Simulation summary

| crystal | symmetry | case | theory | remark | result |
|---|---|---|---|---|---|
| V2GeO6 | C2/m | (100) surface, 20.6 Å film | DFT (PBEsol) | - | total magnetic moment per atom 0.22 μB per atom |
| TmZnSn2 (101) surface | P4/nmm | film thickness 4.0 Å | DFT (PBEsol) | - | total magnetic moment per atom 0.32 μB per atom |
| ZrMoSi | Pnma | gold atom occupying a molybdenum lattice site (Au_Mo), x_Au = 25% | DFT (PBEsol) | - | density of electronic states g(E) within roughly 0.4 eV on either side of the Fermi level 0.546 states/eV per atom |
| Ba2AgSbO6 | I4/m | - | MACE-MPA-0 (machine-learned potential) | without LO-TO splitting | highest Γ-point phonon frequency 612 cm-1 |
| Mg2Ti4CN | P-3m1 | boron atom occupying a carbon lattice site (B_C), 1 in every 4 substituted | OFR2 | doubtful: it includes the strain energy of another functional's geometry | substitution energy E_sub 1.51 eV |
| L12 Pt3In | Pm-3m | Bi substituting for Pt, 16.7% Bi | DFT (PBEsol) | doubtful: this method may have relaxed the cell to another structure than the given one | density of electronic states g(E) within roughly 0.4 eV on either side of the Fermi level 0.485 states/eV per atom |
| RbKAgP | P2_1/m | neutral potassium vacancy defect (Vac_K), 32-atom cell, chemical potentials of the pure elements | DFT (r2SCAN) | - | formation energy E_f 1.51 eV |
| Y3Pt8Cu | P1 | - | DFT (PBEsol) | - | density of electronic states g(E) within roughly 0.4 eV on either side of the Fermi level 0.577 states/eV per atom |
| tetragonal thallium monosulfide | I4/mcm | germanium atom occupying a thallium lattice site (Ge_Tl) (4-fold site), 1 in every 16 substituted | DFT (PBEsol) | - | substitution energy E_sub -0.51 eV |
| TaSn2Se6 | - | neutral Se vacancy (next to 3 Sn) in a sheet, 27-atom cell | DFT (r2SCAN) | - | density of electronic states g(E) within roughly 0.4 eV on either side of the Fermi level 0.212 states/eV per atom |
| Y3Ru2Zn (110) surface | P4/mmm | film thickness 9.6 Å | DFT (LDA) | - | WF 3.22 eV |
| Sr2CoReO6 | P21/c | - | r2SCAN+rVV10 | not the ground state; doubtful: it includes the strain energy of another functional's geometry | E_f -2.40 eV/atom |